glassy TaSiN (atomic ratio Ta:Si:N = 50:20:30) / DFT (r2SCAN) (remark: a learned potential made the glass; this method failed its lab check) / thermal conductivity at 300 K 3.24 W m-1 K-1 / κe at 300 K 2.81 W m-1 K-1 / vibrational contribution to the thermal conductivity at 300 K 0.43 W m-1 K-1
melt-quenched amorphous Zr–Ti–Al (50 at.% Zr, 31 at.% Ti and 19 at.% Al) / DFT (r2SCAN) (remark: a learned potential made the glass; this method failed its lab check) / thermal conductivity at 300 K 4.88 W m-1 K-1 / κe at 300 K 4.28 W m-1 K-1 / vibrational contribution to the thermal conductivity at 300 K 0.60 W m-1 K-1
amorphous Zr75Ti18Si7 / DFT (r2SCAN) (remark: a learned potential made the glass; some cells are partly ordered; this method failed its lab check) / thermal conductivity at 300 K 5.16 W m-1 K-1 / κe at 300 K 4.58 W m-1 K-1 / vibrational contribution to the thermal conductivity at 300 K 0.58 W m-1 K-1
melt-quenched amorphous AlLa (atomic ratio Al:La = 90:10) / DFT (r2SCAN) (remark: a learned potential made the glass; this method failed its lab check) / thermal conductivity at 300 K 12.7 W m-1 K-1 / κe at 300 K 12.1 W m-1 K-1 / vibrational contribution to the thermal conductivity at 300 K 0.64 W m-1 K-1
melt-quenched amorphous Ni–Mo–W (50 at.% Ni, 32 at.% Mo and 18 at.% W) / DFT (r2SCAN) (remark: a learned potential made the glass; some cells are partly ordered; this method failed its lab check) / thermal conductivity at 300 K 6.60 W m-1 K-1 / κe at 300 K 5.90 W m-1 K-1 / vibrational contribution to the thermal conductivity at 300 K 0.70 W m-1 K-1
melt-quenched amorphous CuLa (atomic ratio Cu:La = 75:25) / DFT (r2SCAN) (remark: a learned potential made the glass; this method failed its lab check) / thermal conductivity at 300 K 5.90 W m-1 K-1 / κe at 300 K 5.48 W m-1 K-1 / vibrational contribution to the thermal conductivity at 300 K 0.42 W m-1 K-1
melt-quenched amorphous Ni–Ir–Al–P (36 at.% Ni, 28 at.% Ir, 20 at.% Al and 16 at.% P) / DFT (r2SCAN) (remark: a learned potential made the glass; this method failed its lab check) / thermal conductivity at 300 K 4.43 W m-1 K-1 / κe at 300 K 3.97 W m-1 K-1 / vibrational contribution to the thermal conductivity at 300 K 0.45 W m-1 K-1
melt-quenched amorphous Ni–Ta–Si (61 at.% Ni, 6 at.% Ta and 33 at.% Si) / DFT (r2SCAN) (remark: a learned potential made the glass; some cells are partly ordered; this method failed its lab check) / thermal conductivity at 300 K 4.67 W m-1 K-1 / κe at 300 K 3.94 W m-1 K-1 / vibrational contribution to the thermal conductivity at 300 K 0.73 W m-1 K-1
melt-quenched amorphous TiAl (atomic ratio Ti:Al = 50:50) / DFT (r2SCAN) (remark: a learned potential made the glass; some cells are partly ordered; this method failed its lab check) / thermal conductivity at 300 K 4.31 W m-1 K-1 / κe at 300 K 3.44 W m-1 K-1 / vibrational contribution to the thermal conductivity at 300 K 0.87 W m-1 K-1
amorphous Al75Y13.3Ni11.7 / DFT (r2SCAN) (remark: a learned potential made the glass; this method failed its lab check) / thermal conductivity at 300 K 6.86 W m-1 K-1 / κe at 300 K 6.23 W m-1 K-1 / vibrational contribution to the thermal conductivity at 300 K 0.63 W m-1 K-1
melt-quenched amorphous Zr–Si (79 at.% Zr and 21 at.% Si) / DFT (r2SCAN) (remark: a learned potential made the glass; this method failed its lab check) / thermal conductivity at 300 K 4.64 W m-1 K-1 / κe at 300 K 4.11 W m-1 K-1 / vibrational contribution to the thermal conductivity at 300 K 0.53 W m-1 K-1
melt-quenched amorphous Ta–Ti–Ni (46 at.% Ta, 44 at.% Ti and 10 at.% Ni) / DFT (r2SCAN) (remark: a learned potential made the glass; some cells are partly ordered; this method failed its lab check) / thermal conductivity at 300 K 5.23 W m-1 K-1 / κe at 300 K 4.76 W m-1 K-1 / vibrational contribution to the thermal conductivity at 300 K 0.47 W m-1 K-1